Crystal & Space group & Method & Formation energy [eV per atom] \\
\hline
orthorhombic Ni9PtMn2 & Cmmm, orthorhombic & DFT-r2SCAN & -0.16 \\